{"formula": "ZrTiO₄", "sg": "P2₁/m", "case": "at 5 GPa", "xc": "PBE", "volume per atom [Å3/atom]": 11.0}